formula  symmetry  case  theory  result
La4Cu4As3P  Imm2  -  DFT (r2SCAN)  cell volume per atom 21.1 A^3/atom
Y4ScSb5  -  (100) film, about 14 Å thick ({310} on the underlying cubic axes)  hybrid DFT (HSE06)  vacuum work function 4.16 eV
Y4N2S2Se  C2/m, No. 12  -  DFT (PBEsol)  electron effective mass 1.02 m0
Mg2Pb5S5Se2  Cm, No. 8  -  sX-LDA  calculated largest gap near EF 0.327 eV; calculated HOMO-LUMO gap 0.327 eV
Sc3RhGaAl2Sn2  Amm2  (010) surface, 12.0 Å film  DFT (r2SCAN)  surface energy γ 1.08 J/m2
CrRu5Al4  P4/mmm, No. 123  (110) surface plane, 8.4 Å thin film  DFT (r2SCAN)  average DOS within approximately ±0.2 eV of the Fermi level 0.801 states/eV per atom; degree of spin polarisation around EF 18.66 %; largest on-site spin moment 2.764 μB
Pt2CuAl  I4/mmm  (100) surface, 6.0 Å film  MACE-MPA-0 (machine-learned potential)  surface energy γ 1.65 J/m2
vanadium(IV) selenide  -  atomically thin sheet  r2SCAN+rVV10  calculated largest gap near EF 0.639 eV; calculated HOMO-LUMO gap 0.639 eV